Computed values

Zr3Mg (space group Pmmm, #47), in the Zr3Zn lattice
functional: DFT-PBEsol
mean nearest-neighbor separation: 2.975 Å
mean distance between the magnesium site and the 12 closest atoms: 3.056 Å

alpha-Al, +3.38% [001]/[110] shear strain
functional: DFT-r2SCAN
mean nearest-neighbor separation: 2.791 Å
shortest Al–neighbor distance in the first coordination shell: 2.791 Å
d_max from Al to its first coordination shell: 2.858 Å

Na2Hf2O5 (space group C2/m), +1.5% uniaxial strain along [100], other dimensions held
functional: DFT-r2SCAN
mean nearest-neighbor separation: 2.017 Å
shortest O–neighbor distance in the first coordination shell: 1.875 Å
d_max from O to its first coordination shell: 2.625 Å

YFe2P2 (space group I4/mmm, #139), in the YRu2P2 lattice
functional: DFT-r2SCAN
mean nearest-neighbor separation: 2.446 Å
mean distance between the iron site and the 4 closest atoms: 2.276 Å

CsIrSe2 (space group R-3m), on the lattice of CsIrS2
functional: DFT-r2SCAN
mean nearest-neighbor separation: 2.679 Å
mean distance between the selenium site and the 3 closest atoms: 2.476 Å

YIn3GaN5 (space group R3m, #160), in the ScIn3GaN5 lattice
functional: DFT-HSE06
mean nearest-neighbor separation: 2.071 Å
mean distance between the yttrium site and the 4 closest atoms: 2.174 Å

AgZnScSe3 (space group Cm), on the lattice of AgZnGaSe3
functional: DFT-HSE06
mean nearest-neighbor separation: 2.453 Å
mean distance between the scandium site and the 4 closest atoms: 2.529 Å

RbIrF6 (space group R-3m, #166), in the KIrF6 lattice
functional: DFT-r2SCAN
mean nearest-neighbor separation: 2.004 Å
mean distance between the rubidium site and the 12 closest atoms: 2.904 Å

HfZrS4 (space group P2/m, #10), (001) in-plane biaxial strain of -2.4%, no out-of-plane cell relaxation
functional: r²SCAN+D3(BJ)
mean nearest-neighbor separation: 2.527 Å
shortest S–neighbor distance in the first coordination shell: 2.519 Å
d_max from S to its first coordination shell: 2.561 Å

Zn3Sc2Os (space group P4/mmm, #123), in the Mg3Sc2Os lattice
functional: DFT-r2SCAN
mean nearest-neighbor separation: 2.852 Å
mean distance between the zinc site and the 12 closest atoms: 3.146 Å

CuGaS2 (space group P-4m2, #115), in the CuGaSe2 lattice
functional: DFT-HSE06
mean nearest-neighbor separation: 2.415 Å
mean distance between the sulfur site and the 4 closest atoms: 2.432 Å

BeCd2STe2 (space group P63mc, #186), in the BeZn2STe2 lattice
functional: DFT-r2SCAN
mean nearest-neighbor separation: 2.363 Å
mean distance between the cadmium site and the 4 closest atoms: 2.572 Å